Simulation summary

When ordered Sn₀.₅Ge₀.₅Te(010) surface in No. 8 (10.7 Å film) is calculated with r²SCAN, the electron affinity is 4.10 eV.
We ran HSE06@PBE on ferroelectric LiNbO₃(112̄0) surface (5.1 Å film) and found that its electron affinity is 2.01 eV. As measured, LiNbO3 (R3c) has an electron affinity of 1.5 eV.
When the (100) surface of LiMgAs in P4/nmm (7.9 Å film) is calculated with rev-vdW-DF2, the electron affinity is 3.67 eV.
We ran r²SCAN+rVV10 on a sheet of 3R-MoSSe (2 layers) (remark: doubtful) and found that its electron affinity is 3.72 eV.